Simulation summary

| formula | space group | case | measured | method | result |
|---|---|---|---|---|---|
| CsKBe2Br6 | Cm | - | - | GW (G₀W₀@HSE06) | calculated band gap 7.23 eV |
| Ca2CdZnSe2S2 | C2 | - | - | DFT (PBEsol) | energy of formation -1.19 eV/atom |
| Mg2Ga | P-62m | on the lattice of Mg2Si | - | DFT (r2SCAN) | mean distance to the nearest neighbour 2.744 Å; mean distance from the Ga site to its 9 nearest neighbours 2.822 Å |
| Zr2RuIn | P4/mmm | at 8 GPa | - | PBEsol+DMFT | largest lasting moment of a d shell in the paramagnet 0.067 μB; largest instantaneous moment of a d shell 1.486 μB; mass enhancement of the quasiparticles 1.028 |
| BNbO4 | I-4 | on the lattice of BVO4 | - | LDA+U | lowest optical phonon at the zone centre (negative if imaginary) 101.3 cm⁻¹ |
| strontium dioxide (SrO2) | Cmcm | - | - | sX-LDA | calculated smallest direct gap 4.793 eV |
| HfZrSe2Te2 | P3m1 | - | - | rVV10 | lowest optical phonon at the zone centre (negative if imaginary) 22.11 cm⁻¹ |
| Ca2LaTaO6 | R-3 | -0.8% biaxial strain in the (0001) plane | - | PBE0 | calculated smallest direct gap 6.423 eV |
| Ti3Pd5 | P4/mmm | -1.5% biaxial strain in the (001) plane | - | DFT (r2SCAN) | volume 15.2 Å³/atom |
| CuAg | P-6m2 | - | - | DFT (r2SCAN) | energy of formation 0.16 eV/atom |
| aluminium antimonide (AlSb) | P63/mmc | - | AlSb (sphalerite, F-43m): band gap = 1.6 eV (298 K) | DFT (r2SCAN) | calculated band gap 0.00 eV |
| hexagonal close-packed titanium | - | +0.5% biaxial strain in the (10-10) plane | - | HSE03 | density of states within about 0.2 eV of the Fermi level 0.651 states/eV per atom; mean Fermi velocity 3.817 10⁵ m/s |